## IrCuAl5 (space group Cm, no. 8)
SevenNet-l3i5 (machine-learned potential) results
GH: 37.68 GPa
modulus of elasticity (Hill average): 102.1 GPa
ν (Hill average): 0.354
longitudinal wave velocity of the polycrystalline aggregate: 5.214 km/s
aggregate shear-wave velocity VS: 2.476 km/s
Debye temperature ΘD from the average sound velocity: 335.7 K